Computed values

Within r²SCAN+rVV10, tetragonal Tl2RuCl6 in I4/mmm is found to have a site-averaged Ru spin moment (incl. induced contributions) of 2 μ_B.